Computed values

DFT (r2SCAN) predicts that Ba₂OSe [R3̄m] has a valence-band-edge weight projected onto oxygen p orbitals of 10 %. r²SCAN+rVV10 gives Sr2OI2 [Ibam] a valence-band-edge weight projected onto oxygen p orbitals of 49 %. DFT-PBE gives KBa₃CuO₄ (potassium barium copper oxide) [I4mm] a valence-band-edge weight projected onto oxygen p orbitals of 54 % and a Cu-d weight at the VB edge of 41 %. DFT (r2SCAN) gives barium zinc oxysulfide [Cmcm] a valence-band-edge weight projected onto oxygen p orbitals of 27 %. DFT (r2SCAN) predicts that Hg₅Ba₄O₈I₂ [C2/m] has a valence-band-edge weight projected onto oxygen p orbitals of 81 %. DFT (r2SCAN) predicts that bismuth oxysulfide [Pnnm] has a valence-band-edge weight projected onto oxygen p orbitals of 18 %. r²SCAN+rVV10 predicts that Ba₅O₂S₃ [I4/mmm] has a valence-band-edge weight projected onto oxygen p orbitals of 88 %. DFT (r2SCAN) gives CsCuO (cesium copper oxide) [Cmcm] a valence-band-edge weight projected onto oxygen p orbitals of 23 % and a Cu-d weight at the VB edge of 63 %.